Simulation summary

Task: estimate the DFT (r2SCAN) result for the Σ9 (110) twist grain boundary in bcc Ta.
Answer: radius of the largest interstitial hole, to the nearest nucleus 1.94 angstrom

Q: What does DFT (r2SCAN) give for the Σ3 (111)[1-10] symmetric tilt grain boundary in CsCl-type NiAl?
A: The radius of the largest interstitial hole, to the nearest nucleus is 1.94 angstrom.